C$_2$N$_3$Si$_3$Ta$_2$ in R3m, no. 160, at p = 16 GPa | PBEsol | unit-cell parameter a: 2.784 Å | unit cell dimension c: 38.50 Å | density: 9.872 g/cc | mean nearest-neighbour distance: 1.974 Å | average distance from the Ta site to its 6 nearest neighbors: 2.264 Å
Pd$_6$SbTl in P4/mmm, no. 123 | PET-OMAD-S (machine-learned potential) | stiffness matrix element C44: 62.25 GPa | isotropic Poisson ratio (VRH): 0.351 | polycrystalline longitudinal sound velocity: 4.302 km/s | transverse sound velocity v$_t$ of the polycrystalline aggregate: 2.059 km/s | Debye temperature derived from elastic moduli: 274.1 K
CaPtS$_3$ in P6$_3$/mmc, no. 194 | PBEsol | ΔH$_f$: -0.80 eV atom⁻¹
CoFeNi$_{10}$Pd$_4$ in C2/m, no. 12, -1% axial strain in the [010] direction | HSE03 | magnetic moment per atom: 0.93 μB/atom